scalar-relativistic MP2 gives a free pair of neutral boron and osmium atoms (state: lowest found, energy reference: free atoms) (remark: not checked against measurements) an interatomic potential energy U(r) at r = 0.5 Å of 587.7 eV and an interatomic potential energy U(r) at r = 0.6 Å of 327.6 eV.
scalar-relativistic ωB97M-V predicts that a free pair of neutral molybdenum and cadmium atoms (state: lowest found, energy reference: free atoms) (remark: not checked against measurements) has an interatomic potential energy U(r) at r = 0.35 Å of 8080.7 eV, an interatomic potential energy U(r) at r = 0.4 Å of 5549.3 eV, an interatomic potential energy U(r) at r = 0.45 Å of 3946.7 eV, an interatomic potential energy U(r) at r = 0.5 Å of 2907.5 eV, an interatomic potential energy U(r) at r = 0.6 Å of 1671.6 eV and an interatomic potential energy U(r) at r = 0.7 Å of 982.5 eV.
scalar-relativistic PBE0 gives an isolated pair of neutral B and Zr atoms (lowest electronic state found, relative to the separate atoms) (remark: not checked against measurements) an interatomic potential energy U(r) at r = 0.125 Å of 9353.5 eV, an interatomic potential energy U(r) at r = 0.15 Å of 6751.5 eV, an interatomic potential energy U(r) at r = 0.2 Å of 3929.0 eV, an interatomic potential energy U(r) at r = 0.25 Å of 2549.5 eV, an interatomic potential energy U(r) at r = 0.3 Å of 1736.1 eV and an interatomic potential energy U(r) at r = 0.35 Å of 1200.4 eV.
scalar-relativistic Hartree-Fock gives a free pair of neutral carbon and lanthanum atoms (state: lowest found, energy reference: free atoms) (remark: not checked against measurements) an interatomic potential energy U(r) at r = 0.15 Å of 11007.0 eV, an interatomic potential energy U(r) at r = 0.2 Å of 6313.0 eV, an interatomic potential energy U(r) at r = 0.25 Å of 3893.1 eV, an interatomic potential energy U(r) at r = 0.3 Å of 2565.8 eV, an interatomic potential energy U(r) at r = 0.35 Å of 1786.6 eV and an interatomic potential energy U(r) at r = 0.4 Å of 1287.2 eV.
scalar-relativistic PBE0 gives an isolated pair of neutral C and Tc atoms (lowest electronic state found, relative to the separate atoms) (remark: not checked against measurements) an interatomic potential energy U(r) at r = 0.45 Å of 728.6 eV, an interatomic potential energy U(r) at r = 0.5 Å of 539.3 eV, an interatomic potential energy U(r) at r = 0.6 Å of 307.7 eV, an interatomic potential energy U(r) at r = 0.7 Å of 176.7 eV, an interatomic potential energy U(r) at r = 0.8 Å of 100.0 eV and an interatomic potential energy U(r) at r = 0.9 Å of 54.15 eV.
scalar-relativistic ωB97M-V gives a free pair of neutral calcium and hafnium atoms (state: lowest found, energy reference: free atoms) (remark: not checked against measurements) an interatomic potential energy U(r) at r = 0.7 Å of 602.6 eV, an interatomic potential energy U(r) at r = 0.8 Å of 362.4 eV and an interatomic potential energy U(r) at r = 0.9 Å of 224.2 eV.
scalar-relativistic r2SCAN predicts that a free pair of neutral lithium and yttrium atoms (state: lowest found, energy reference: free atoms) (remark: not checked against measurements) has an interatomic potential energy U(r) at r = 2.4 Å of -0.341 eV.
scalar-relativistic PBE0 gives a free pair of neutral technetium and hafnium atoms (state: lowest found, energy reference: free atoms) (remark: not checked against measurements) an interatomic potential energy U(r) at r = 0.8 Å of 598.4 eV, an interatomic potential energy U(r) at r = 0.9 Å of 350.4 eV and an interatomic potential energy U(r) at r = 1 Å of 206.6 eV.